Within DFT (r2SCAN), tetragonal BaGeNiSn2 (I4mm) is found to have a Ge quadrupolar coupling constant CQ (absolute value) of 28.1 MHz and a highest nuclear quadrupole resonance frequency of germanium of 4.68 MHz.

monoclinic NH4VO2(SO4)·3H2O (P21) was studied in r2SCAN+rVV10, where its dE_g/dP equals -15.5 meV/GPa, its calculated bandgap volume deformation potential αV equals 0.52 eV, its calculated volume deformation potential of the minimum direct band gap equals 0.49 eV and its hydrostatic bulk modulus equals 33.6 GPa.

Sr2CoIn3 (P63/mmc) was studied in DFT (r2SCAN), where its atomic volume equals 26.2 Å3/atom.

monoclinic CuIr2Mg (C2/m) was studied in DFT (r2SCAN), where its elastic modulus c11 equals 336 GPa, its elastic modulus c12 equals 109 GPa, its elastic modulus c13 equals 121 GPa, its elastic modulus c22 equals 377 GPa, its elastic modulus c23 equals 167 GPa and its elastic modulus c33 equals 286 GPa.

Mn3GeCl8 (R-3m) was studied in r2SCAN+U+rVV10, where its manganese 3d occupation number per atom equals 5.2, its DOS-weighted average of E − E_VBM over occupied Mn 3d states equals -3.22 eV, its germanium 4s occupation number per atom equals 2.0, its DOS-weighted average of E − E_VBM over occupied Ge 4s states equals -5.67 eV, its germanium 4p occupation number per atom equals 1.5 and its chlorine 3p occupation number per atom equals 5.5.

cubic Br6Cs2GeMn (Fm-3m) was studied in r2SCAN+U+rVV10, where its cesium 5p occupation number per atom equals 6.0, its DOS-weighted average of E − E_VBM over occupied Cs 5p states equals -7.38 eV, its manganese 3d occupation number per atom equals 5.2, its DOS-weighted average of E − E_VBM over occupied Mn 3d states equals -3.77 eV, its germanium 4s occupation number per atom equals 1.9 and its DOS-weighted average of E − E_VBM over occupied Ge 4s states equals -6.35 eV.

Within r2SCAN shifted to the HSE06 gap, monoclinic AgHgPS3 (Cc) is found to have a refractive index at 589 nm for light polarized almost perpendicular to the bc plane of 2.87, a refractive index at 10° from [001] at a wavelength of 589 nm of 3.15 and a refractive index nb at 589 nm of 3.23.

Within r2SCAN+rVV10, GaSnSe2 (I4/mcm) is found to have a plasma frequency of 3.40 eV, an rms electron group velocity at EF of 6.28 ×10⁵ m/s, a product of electrical resistivity ρ and carrier mean free path λ of 30.0 ×10⁻¹⁶ Ω m², a min. plasma freq. of 2.46 eV, a maximum plasma frequency of 4.75 eV and a ρλ along the most favorable axis of 19.5 ×10⁻¹⁶ Ω m².

ScRu2Si2 (Pbcm) was studied in DFT (r2SCAN), where its N(EF) equals 0.11 per eV per atom.

Within DFT (r2SCAN), hexagonal BaCa6Sr2 (P-6m2) is found to have a N(EF) of 0.73 per eV per atom.

Within DFT (r2SCAN), trigonal Au2MgSi2Sr (P-3m1) is found to have an intensity reflection coefficient at 450 nm of 41 %, an intensity reflection coefficient at 550 nm of 42 %, an intensity reflection coefficient at 633 nm of 48 % and an intensity reflection coefficient at 650 nm of 48 %.

Within DFT (r2SCAN), Sc5Ti (Cmmm) is found to have an interband ε2 at 3 eV of 12 and an interband ε2 at 5 eV of 3.9.

Within r2SCAN+U, monoclinic CeCl5Pm (P21/m) is found to have a mh at 2° to [100] of 3.2 m0, an effective hole mass parallel to b of 7.6 m0 and an effective mass of holes at 2° to the ab-plane normal of 22 m0.

orthorhombic Ba2Pd3Zn (Pmm2) was studied in DFT (r2SCAN), where its plasma frequency equals 3.74 eV, its rms electron group velocity at EF equals 5.91 ×10⁵ m/s, its product of electrical resistivity ρ and carrier mean free path λ equals 21.4 ×10⁻¹⁶ Ω m², its min. plasma freq. equals 2.62 eV, its maximum plasma frequency equals 4.22 eV and its ρλ along the most favorable axis equals 16.0 ×10⁻¹⁶ Ω m².

Sc4Ru2PdCu (R-3m) was studied in DFT (r2SCAN), where its electric field gradient Vzz at Ru equals -0.42 ×10²¹ V/m², its quadrupole asymmetry parameter for ruthenium equals 0.00, its Ru quadrupolar coupling constant CQ (absolute value) equals 4.71 MHz, its highest nuclear quadrupole resonance frequency of ruthenium equals 1.41 MHz, its electric field gradient Vzz at Pd equals -0.47 ×10²¹ V/m² and its quadrupole asymmetry parameter for palladium equals 0.00.

Y10IrSb5 (Pmc21) was studied in r2SCAN+rVV10, where its yttrium 4d occupation number per atom equals 2.1, its centre of gravity of the occupied Y 4d states with respect to the Fermi energy equals -2.05 eV, its iridium 5d occupation number per atom equals 7.9, its centre of gravity of the occupied Ir 5d states with respect to the Fermi energy equals -2.87 eV, its antimony 5s occupation number per atom equals 1.5 and its centre of gravity of the occupied Sb 5s states with respect to the Fermi energy equals -9.89 eV.

Within DFT (r2SCAN), orthorhombic CaEuRh2Sn4 (Amm2) is found to have a Eu quadrupolar coupling constant CQ (absolute value) of 239 MHz and a highest nuclear quadrupole resonance frequency of europium of 64.4 MHz.

Within DFT (r2SCAN), rhombohedral B6Co12Sr (R-3m) is found to have a shortest Co–B bond length of 2.03 Å and a shortest Sr–B bond length of 3.06 Å.

YbCdP2O7 (P-1) was studied in DFT (r2SCAN), where its formation energy per atom equals -2.54 eV/atom.

Within DFT (r2SCAN), orthorhombic As2Mn (Pnnm) is found to have an elastic modulus c44 of 38.1 GPa, an elastic modulus c55 of 69.3 GPa and an elastic modulus c66 of 66.9 GPa.

orthorhombic As2Cu5Sr (Immm) was studied in DFT (r2SCAN), where its interband ε2 at 0.5 eV equals 23, its interband ε2 at 0.75 eV equals 26, its interband ε2 at 1 eV equals 25, its interband ε2 at 1.25 eV equals 13, its interband ε2 at 1.5 eV equals 8.6 and its interband ε2 at 2 eV equals 7.5.

Within r2SCAN+U, monoclinic Cl6K2TlU (C2/m) is found to have a ⟨q_Bader⟩(K) of 0.89 e, a ⟨q_Bader⟩(Tl) of 0.76 e, a ⟨q_Bader⟩(U) of 2.13 e and a ⟨q_Bader⟩(Cl) of -0.78 e.

rhombohedral BNi6SiY2 (R-3m) was studied in DFT (r2SCAN), where its bare Drude plasma energy equals 2.52 eV, its lowest plasmon energy equals 15.04 eV, its −Re(ε)/Im(ε) at a wavelength of 633 nm equals 0.48, its solar absorptance of an opaque sample equals 38 %, its T_vis of a 10 nm film equals 33 % and its energy width ΔE of the hyperbolic window equals 0.00 eV.

Na3Sc3CrTe8 (R-3m) was studied in r2SCAN+rVV10, where its shortest Cr–Te bond length equals 2.80 Å, its shortest Sc–Te bond length equals 2.91 Å and its shortest Na–Te bond length equals 3.16 Å.